First-principles data

HSE06 on r²SCAN+rVV10 geometries predicts that a substrate-free HfO2 film 3 cation layers thick, cut parallel to the (-111) plane of the monoclinic P21/c crystal (without adsorbed species) (remark: this method missed its lab check; the k-mesh can miss a band edge) has an ionization energy (IE) from the bulk VBM to the mean vacuum level of the two faces of 7.97 eV.

r²SCAN+rVV10 predicts that a free-standing (112) slab of tetragonal (P42/nmc) ZrO2 with 8 cation layers (hkl in the 3.6 × 3.6 × 5.2 Å cell setting, 1 NH3/37 Å² adsorbed on each face) (remark: the same calculation in HSE06 missed its lab check; it may have no barrier to the lower form; sensitive to the arrangement of H; only metastable; the k-mesh can miss a band edge) has an E_vac − E_VBM(bulk) on the side with the higher vacuum level of 7.40 eV and an ionization energy from the bulk VBM at the surface with the lower vacuum level of 7.27 eV.